First-principles data

Compound & Case & Functional & Remark & Result \\
\hline
the reaction CH4* → CH3* + H* on Al-terminated γ-TiAl(110) & - & harmonic transition-state theory on RPBE//rev-vdW-DF2 & - & log10 of the forward rate constant in s⁻¹ (200 °C) -7.0; log10 of the forward rate constant in s⁻¹ (300 °C) -4.0; log10 of the forward rate constant in s⁻¹ (400 °C) -1.9; log10 of the reaction probability per collision from the gas (300 °C) -16.9 \\
reaction Ir(acac)(CO)2* → Ir(acac)(CO)* + CO* on Si-terminated IrSi(011) (axes b < a < c) & acac: acetylacetonate & harmonic transition-state theory on r2SCAN+rVV10//rev-vdW-DF2 & the same calculation in rev-vdW-DF2 missed its lab check on barriers; the saddle has no imaginary mode on a rigid slab & log10 of the forward rate constant in s⁻¹ (200 °C) 6.5; log10 of the forward rate constant in s⁻¹ (300 °C) 7.6; log10 of the forward rate constant in s⁻¹ (400 °C) 8.5; log10 of the backward rate constant in s⁻¹ (300 °C, per site at unit coverages) -0.8; log10 of the reaction probability per collision from the gas (300 °C) 0.0 \\
the reaction NiCp(NO)* → Ni(Cp)* + NO* on Ni/Si-terminated NiSi(010) (axes b < a < c) & - & harmonic transition-state theory on rev-vdW-DF2 & this method missed its lab check on barriers & log10 of the forward rate constant in s⁻¹ (200 °C) 9.9; log10 of the forward rate constant in s⁻¹ (300 °C) 10.5; log10 of the forward rate constant in s⁻¹ (400 °C) 10.8; log10 of the backward rate constant in s⁻¹ (300 °C, per site at unit coverages) 4.8; log10 of the reaction probability per collision from the gas (300 °C) 0.0 \\
transfer of one N(CH3)2 ligand from adsorbed Al(N(CH3)2)2(Me-amd) to the Al/Sc-terminated Al3Sc(111) surface to leave adsorbed Al(N(CH3)2)(Me-amd) & Me-amd: N,N'-dimethylacetamidinate & harmonic transition-state theory on r2SCAN+rVV10//rev-vdW-DF2 & the same calculation in rev-vdW-DF2 missed its lab check on barriers; the barrier may be too low, as DFT didn't follow the whole path & log10 of the forward rate constant in s⁻¹ (200 °C) 8.7; log10 of the forward rate constant in s⁻¹ (300 °C) 9.4; log10 of the forward rate constant in s⁻¹ (400 °C) 9.9; log10 of the backward rate constant in s⁻¹ (300 °C, per site at unit coverages) 4.0; log10 of the reaction probability per collision from the gas (300 °C) 0.0 \\
the reaction cyclo[C(CH)CHCHCHCHCH]* + O* → cyclo[C(C)CHCHCHCHCH]* + OH* on Mo(110) & - & harmonic transition-state theory on RPBE//rev-vdW-DF2 & - & log10 of the forward rate constant in s⁻¹ (200 °C, per site at unit coverages) -0.2; log10 of the forward rate constant in s⁻¹ (300 °C, per site at unit coverages) 2.1; log10 of the forward rate constant in s⁻¹ (400 °C, per site at unit coverages) 3.8; log10 of the backward rate constant in s⁻¹ (300 °C, per site at unit coverages) 9.6 \\
dissociation of adsorbed CCHCH2CHC into adsorbed CCHCHCHC and H on Ir(111) & - & harmonic transition-state theory on RPBE//rev-vdW-DF2 & - & log10 of the forward rate constant in s⁻¹ (200 °C) 1.7; log10 of the forward rate constant in s⁻¹ (300 °C) 3.7; log10 of the forward rate constant in s⁻¹ (400 °C) 5.1; log10 of the backward rate constant in s⁻¹ (300 °C, per site at unit coverages) 2.7 \\
reaction dmap* → CH3N(CH2)CH2CH(CH3)O* + H* on Ni(111) & dmap: 1-dimethylamino-2-propoxide & harmonic transition-state theory on optB88-vdW//rev-vdW-DF2 & the same calculation in rev-vdW-DF2 missed its lab check on barriers & log10 of the forward rate constant in s⁻¹ (200 °C) 3.9; log10 of the forward rate constant in s⁻¹ (300 °C) 5.5; log10 of the forward rate constant in s⁻¹ (400 °C) 6.6; log10 of the backward rate constant in s⁻¹ (300 °C, per site at unit coverages) 5.6 \\
the reaction Ru(EtCp)(dmpd)* + H* → Ru(EtCp)* + Hdmpd* on Ru(10-15) & Hdmpd: 2,4-dimethyl-1,3-pentadiene, dmpd: 2,4-dimethylpentadienyl & harmonic transition-state theory on r2SCAN+rVV10//rev-vdW-DF2 & the same calculation in rev-vdW-DF2 missed its lab check on barriers; the barrier may be far too high, as the path may not begin at the reactant's lowest pose; only an estimate, as no saddle converged & log10 of the forward rate constant in s⁻¹ (200 °C, per site at unit coverages) -6.3; log10 of the forward rate constant in s⁻¹ (300 °C, per site at unit coverages) -2.9; log10 of the forward rate constant in s⁻¹ (400 °C, per site at unit coverages) -0.5; log10 of the backward rate constant in s⁻¹ (300 °C, per site at unit coverages) -18.8 \\
scission of surface-bound Ir(CH2CHCH)(CO)3 into surface-bound Ir(CO)3 and CH2CHCH on the Al/Ir termination of IrAl(110) & - & harmonic transition-state theory on rev-vdW-DF2 & this method missed its lab check on barriers & log10 of the forward rate constant in s⁻¹ (200 °C) 8.1; log10 of the forward rate constant in s⁻¹ (300 °C) 8.8; log10 of the forward rate constant in s⁻¹ (400 °C) 9.2; log10 of the backward rate constant in s⁻¹ (300 °C, per site at unit coverages) 5.7 \\
reaction Al(EtCp)(CH3)* → Al(CH3)* + (EtCp)* on Al/Co-terminated CoAl(110) & - & harmonic transition-state theory on rev-vdW-DF2 & this method missed its lab check on barriers & log10 of the forward rate constant in s⁻¹ (200 °C) 7.7; log10 of the forward rate constant in s⁻¹ (300 °C) 8.7; log10 of the forward rate constant in s⁻¹ (400 °C) 9.4; log10 of the backward rate constant in s⁻¹ (300 °C, per site at unit coverages) 7.3 \\
dissociation of adsorbed O3 into adsorbed O2 and O on Cl-precovered Rh(111) (4.0 Cl atoms per nm²) & A = 1.01 nm² & harmonic transition-state theory on rev-vdW-DF2 & this method missed its lab check on clean surfaces' barriers; an adsorbed state may be short-lived; it may split as it lands; a stray imaginary mode, so a lower structure may lie near; no saddle was found on the path & log10 of the forward rate constant in s⁻¹ (200 °C) 12.3; log10 of the forward rate constant in s⁻¹ (300 °C) 12.6; log10 of the forward rate constant in s⁻¹ (400 °C) 12.8 \\
reaction of adsorbed Si3H8 with adsorbed Br to form adsorbed SiH3SiH2SiH2 and adsorbed HBr on the Si-terminated (112) surface of MoSi2 in the tetragonal structure & - & harmonic transition-state theory on optB88-vdW//rev-vdW-DF2 & the same calculation in rev-vdW-DF2 missed its lab check on barriers & log10 of the forward rate constant in s⁻¹ (200 °C, per site at unit coverages) -1.4; log10 of the forward rate constant in s⁻¹ (300 °C, per site at unit coverages) 0.9; log10 of the forward rate constant in s⁻¹ (400 °C, per site at unit coverages) 2.6; log10 of the backward rate constant in s⁻¹ (300 °C, per site at unit coverages) 6.7 \\
Ta(NH2)Br2* → Ta(HBr)(NH)Br* on the N-terminated ε-TaN(10-11) surface & - & harmonic transition-state theory on optB88-vdW//rev-vdW-DF2 & the same calculation in rev-vdW-DF2 missed its lab check on barriers; only an estimate, as no saddle converged & log10 of the forward rate constant in s⁻¹ (200 °C) -1.7; log10 of the forward rate constant in s⁻¹ (300 °C) 0.9; log10 of the forward rate constant in s⁻¹ (400 °C) 2.7; log10 of the backward rate constant in s⁻¹ (300 °C) 12.9 \\
the reaction Al(N(CH3)2)2F* → Al(N(CH3)2)2* + F* on Al-terminated Al3Ta(110) & - & harmonic transition-state theory on RPBE//rev-vdW-DF2 & - & log10 of the forward rate constant in s⁻¹ (200 °C) 6.0; log10 of the forward rate constant in s⁻¹ (300 °C) 7.3; log10 of the forward rate constant in s⁻¹ (400 °C) 8.2; log10 of the backward rate constant in s⁻¹ (300 °C, per site at unit coverages) 11.9; log10 of the reaction probability per collision from the gas (300 °C) 0.0 \\
SiClOC(CH3)(CHC(CH3)(O))* → SiOC(CH3)(CHC(CH3)(O))* + Cl* on the Si-terminated (011) surface of MnP-type RhSi (b < a < c) & - & harmonic transition-state theory on optB88-vdW//rev-vdW-DF2 & the same calculation in rev-vdW-DF2 missed its lab check on barriers & log10 of the forward rate constant in s⁻¹ (200 °C) 8.0; log10 of the forward rate constant in s⁻¹ (300 °C) 8.8; log10 of the forward rate constant in s⁻¹ (400 °C) 9.4; log10 of the backward rate constant in s⁻¹ (300 °C, per site at unit coverages) 11.9 \\
reaction HBr* → Br* + H* on Mo/N-terminated β-Mo2N(001) & - & harmonic transition-state theory on rev-vdW-DF2 & this method missed its lab check on barriers; the saddle is mainly another motion than the bond's breaking & log10 of the forward rate constant in s⁻¹ (200 °C) 12.5; log10 of the forward rate constant in s⁻¹ (300 °C) 12.6; log10 of the forward rate constant in s⁻¹ (400 °C) 12.6; log10 of the backward rate constant in s⁻¹ (300 °C, per site at unit coverages) -6.9; log10 of the reaction probability per collision from the gas (300 °C) 0.0 \\
reaction AlH2(Cp)* → AlH2* + (Cp)* on Al/Ni-terminated NiAl(110) & - & harmonic transition-state theory on RPBE//rev-vdW-DF2 & no saddle was found on the path & log10 of the forward rate constant in s⁻¹ (200 °C) 0.8; log10 of the forward rate constant in s⁻¹ (300 °C) 2.9; log10 of the forward rate constant in s⁻¹ (400 °C) 4.4; log10 of the backward rate constant in s⁻¹ (300 °C, per site at unit coverages) 11.3; log10 of the reaction probability per collision from the gas (300 °C) -3.1 \\
the reaction CH2CN* → CHCN* + H* on W(110) & - & harmonic transition-state theory on RPBE//rev-vdW-DF2 & - & log10 of the forward rate constant in s⁻¹ (200 °C) 4.5; log10 of the forward rate constant in s⁻¹ (300 °C) 6.0; log10 of the forward rate constant in s⁻¹ (400 °C) 7.0; log10 of the backward rate constant in s⁻¹ (300 °C, per site at unit coverages) 4.0 \\
reaction Al(N(CH3)2)2(CH3)* → Al(N(CH3)2)2* + CH3* on Al-terminated Al3Ti(110) & - & harmonic transition-state theory on r2SCAN+rVV10//rev-vdW-DF2 & the same calculation in rev-vdW-DF2 missed its lab check on barriers & log10 of the forward rate constant in s⁻¹ (200 °C) 6.3; log10 of the forward rate constant in s⁻¹ (300 °C) 7.6; log10 of the forward rate constant in s⁻¹ (400 °C) 8.5; log10 of the backward rate constant in s⁻¹ (300 °C, per site at unit coverages) 9.4; log10 of the reaction probability per collision from the gas (300 °C) 0.0 \\
dissociation of adsorbed SiHCH3 into SiCH3* and H* on Si-terminated TaSi2(10-12) & - & harmonic transition-state theory on RPBE//rev-vdW-DF2 & the surface itself rearranges & log10 of the forward rate constant in s⁻¹ (200 °C) 12.9; log10 of the forward rate constant in s⁻¹ (300 °C) 12.9; log10 of the forward rate constant in s⁻¹ (400 °C) 12.9 \\
the reaction HCHO* → CH2* + O* on Si-terminated Mo5Si3(110) & - & harmonic transition-state theory on optB88-vdW//rev-vdW-DF2 & the same calculation in rev-vdW-DF2 missed its lab check on barriers & log10 of the forward rate constant in s⁻¹ (200 °C) 3.4; log10 of the forward rate constant in s⁻¹ (300 °C) 5.2; log10 of the forward rate constant in s⁻¹ (400 °C) 6.5; log10 of the backward rate constant in s⁻¹ (300 °C, per site at unit coverages) -4.5; log10 of the reaction probability per collision from the gas (300 °C) 0.0 \\
the reaction chd* → cyclo[CCHCH2CH2CHCH]* + H* on Co(0001) & chd: 1,3-cyclohexadiene & harmonic transition-state theory on optB88-vdW//rev-vdW-DF2 & the same calculation in rev-vdW-DF2 missed its lab check on barriers & log10 of the forward rate constant in s⁻¹ (200 °C) 7.2; log10 of the forward rate constant in s⁻¹ (300 °C) 8.3; log10 of the forward rate constant in s⁻¹ (400 °C) 9.1; log10 of the backward rate constant in s⁻¹ (300 °C, per site at unit coverages) 9.3; log10 of the reaction probability per collision from the gas (300 °C) 0.0 \\
CH2CHCH2* → CH2CHCH* + H* step on the Ni-terminated δ-Ni2Si(100) slab (axes b < a < c) & - & harmonic transition-state theory on RPBE//rev-vdW-DF2 & - & log10 of the forward rate constant in s⁻¹ (200 °C) 2.5; log10 of the forward rate constant in s⁻¹ (300 °C) 4.3; log10 of the forward rate constant in s⁻¹ (400 °C) 5.6; log10 of the backward rate constant in s⁻¹ (300 °C, per site at unit coverages) 10.3 \\
reaction Hhfac* → hfac* + H* on Cu(111) & Hhfac: hexafluoroacetylacetone (enol), hfac: hexafluoroacetylacetonate & harmonic transition-state theory on r2SCAN+rVV10//rev-vdW-DF2 & the same calculation in rev-vdW-DF2 missed its lab check on barriers & log10 of the forward rate constant in s⁻¹ (200 °C) 8.3; log10 of the forward rate constant in s⁻¹ (300 °C) 9.2; log10 of the forward rate constant in s⁻¹ (400 °C) 9.8; log10 of the backward rate constant in s⁻¹ (300 °C, per site at unit coverages) 3.5; log10 of the reaction probability per collision from the gas (300 °C) -2.6 \\
conversion of the SiH3OC(CH3)(CHC(CH3)(O)) adsorbate to acetylacetonate and SiH3 adspecies at the Si-terminated (111) face of CoSi2 & acac: acetylacetonate & harmonic transition-state theory on r2SCAN+rVV10//rev-vdW-DF2 & the same calculation in rev-vdW-DF2 missed its lab check on barriers; a lower, chelated state may have been missed & log10 of the forward rate constant in s⁻¹ (200 °C) 4.8; log10 of the forward rate constant in s⁻¹ (300 °C) 6.4; log10 of the forward rate constant in s⁻¹ (400 °C) 7.6 \\
CCC* → C2* + C* on Ru/Si-terminated RuSi(110) (CsCl structure) & - & harmonic transition-state theory on rev-vdW-DF2 & this method missed its lab check on barriers; the barrier may be too low, as DFT didn't follow the whole path & log10 of the forward rate constant in s⁻¹ (200 °C) -5.4; log10 of the forward rate constant in s⁻¹ (300 °C) -2.1; log10 of the forward rate constant in s⁻¹ (400 °C) 0.2; log10 of the backward rate constant in s⁻¹ (300 °C, per site at unit coverages) 0.0 \\
reaction of adsorbed AlH(CH3)2I with adsorbed Cu to form adsorbed AlH(CH3)I and adsorbed Cu(CH3) on the Al-terminated (001) surface of θ-phase CuAl2 & - & harmonic transition-state theory on rev-vdW-DF2 & this method missed its lab check on barriers; the surface itself rearranges; the saddle is only one stage's, and another may be higher; DFT didn't follow the whole path & log10 of the forward rate constant in s⁻¹ (200 °C, per site at unit coverages) 6.4; log10 of the forward rate constant in s⁻¹ (300 °C, per site at unit coverages) 7.4; log10 of the forward rate constant in s⁻¹ (400 °C, per site at unit coverages) 8.1 \\
loss of one H atom from adsorbed SiHI2 to the Co/Si-terminated CoSi(100) surface, leaving SiI2* and H* & - & harmonic transition-state theory on optB88-vdW//rev-vdW-DF2 & the same calculation in rev-vdW-DF2 missed its lab check on barriers & log10 of the forward rate constant in s⁻¹ (200 °C) 13.0; log10 of the forward rate constant in s⁻¹ (300 °C) 13.0; log10 of the forward rate constant in s⁻¹ (400 °C) 13.0; log10 of the backward rate constant in s⁻¹ (300 °C, per site at unit coverages) 12.3 \\
the reaction C2H6* → C2H5* + H* on Al/Rh-terminated RhAl(110) & - & harmonic transition-state theory on r2SCAN+rVV10//rev-vdW-DF2 & the same calculation in rev-vdW-DF2 missed its lab check on barriers & log10 of the forward rate constant in s⁻¹ (200 °C) 4.8; log10 of the forward rate constant in s⁻¹ (300 °C) 6.0; log10 of the forward rate constant in s⁻¹ (400 °C) 6.9; log10 of the backward rate constant in s⁻¹ (300 °C, per site at unit coverages) 8.6; log10 of the reaction probability per collision from the gas (300 °C) -5.6 \\